r2SCAN with HSE06 band edges gives Ba2TiSnO6 (Fm-3m) (remark: only lower bounds) a p type limit above valence band of 0.89 eV and a n type limit below conduction band of 0.98 eV.

PBE0 gives Cl on O's site next to interstitial H in monoclinic ZrO2 (P21/c) (remark: the host may rearrange around Cl_O(+3)) a binding energy (positive if they attract) (Cl_O(+3) + H_i(+1) → Cl_O–H_i(+4)) of -0.26 eV.

hybrid DFT (HSE06) predicts that ordered inverse spinel Mg2SnO4(001) surface (P4122) (terminated by a half-occupied layer of Mg over MgSnO4, from the bulk band edges) has an electron affinity of 2.5 eV.

hybrid DFT (HSE06) predicts that the Sn-N pair (Sn_Ga–N_As) in zinc-blende GaAs (F-43m) has a transition level above valence band (+1/0) of 1.03 eV, a transition level below conduction band (+1/0) of 0.32 eV, a transition level above valence band (0/-1) of 1.13 eV and a transition level below conduction band (0/-1) of 0.22 eV.

r2SCAN+rVV10 gives Cs2MoS4(001) surface (Pnma) (terminated by Cs over 2 S) a tensile surface stress averaged over directions of 0.1 N/m.

DFT (r2SCAN) predicts that a dilute O-for-B substitution in oP10-CrB4 (remark: with a chemical potential of -0.15 eV for the replaced atom) has a heat of solution from its element of 1.17 eV.

r2SCAN+rVV10 with HSE06 band edges predicts that a S-for-F substitution in C8H4F3N (P21/c) (4e (0.2, 0.61, 0.25)) has a zero phonon line (hole capture at charge -1) of 2.76 eV, a relaxation energy (hole capture at charge -1) of 0.32 eV, a mean phonon energy (hole capture at charge -1) of 98 meV, a classical barrier to nonradiative capture (hole capture at charge -1) of 4.58 eV, an emission peak if radiative (hole capture at charge -1) of 2.44 eV and an emission width at 300 K (hole capture at charge -1) of 0.43 eV.

r2SCAN with HSE06 band edges gives a Li interstitial in LiSbF6 (R-3) (in the growth regime where the defect forms most readily) (remark: further charges may be stable) a formation energy with Fermi level in mid gap of -0.86 eV.

r2SCAN+rVV10 gives ScPSe2S2(010) surface (P-1) (terminated by Se over S, from the bulk band edges) an ionization energy of 6.5 eV.

r2SCAN with HSE06 band edges predicts that an Al-for-Mg substitution in Mg6TiO8 (Fm-3m) has a zero phonon line (hole capture at charge 0) of 4.66 eV, a relaxation energy (hole capture at charge 0) of 0.60 eV, a mean phonon energy (hole capture at charge 0) of 79 meV, a lower bound on the Huang Rhys factor (hole capture at charge 0) of 7.7, a classical barrier to nonradiative capture (hole capture at charge 0) of 6.82 eV and an emission peak if radiative (hole capture at charge 0) of 4.06 eV.

r2SCAN with HSE06 band edges predicts that a La vacancy in La3ONS2 (C2/m) (crystallographic site 4i, (x, y, z) = (0.2, 0, 0.67)) has a transition level above valence band (+3/+2) of 0.58 eV, a transition level below conduction band (+3/+2) of 2.35 eV, a transition level above valence band (+2/+1) of 0.89 eV, a transition level below conduction band (+2/+1) of 2.04 eV, a transition level above valence band (+1/0) of 1.12 eV and a transition level below conduction band (+1/0) of 1.80 eV.

DFT (r2SCAN) predicts that a random alloy of Gd2Si0.5Ge0.5O5 (P21/c) has a volume of 13 Å³ per atom.